{"compound": "AgSc2In", "space_group": "P4/mmm", "method": "HSE12", "computed VBM–CBM gap [eV]": 0.00}